We ran MACE-MPA-0 (machine-learned potential) on InGa2P2Sb [Cm, No. 8] and found that its E_form is -0.20 eV per atom.
We ran HSE06 on Mo2RuNi [I4/mmm, No. 139] and found that its E_form is 0.04 eV per atom.
When BaZnGe [P63/mmc, No. 194] is calculated with PET-MAD-S 1.6 (machine-learned potential), the E_form is -0.62 eV per atom.
We ran SevenNet-l3i5 (machine-learned potential) on TaNb2V2N5 [P3m1] and found that its E_form is -0.93 eV per atom.
We ran PBEsol on AgGeSb [P213, No. 198] and found that its E_form is 0.21 eV per atom.
When Hf3Zr [Pm-3m] is calculated with SOGGA, the E_form is 0.06 eV per atom.
We ran AM05 on BaCaV2Ni2Sb4 [C222, No. 21] (remark: doubtful: it includes the strain energy of another functional's geometry) and found that its E_form is -0.34 eV per atom.
We ran vdW-DF3-opt2 on Hf2WIn [P4/mmm, No. 123] and found that its E_form is -0.15 eV per atom.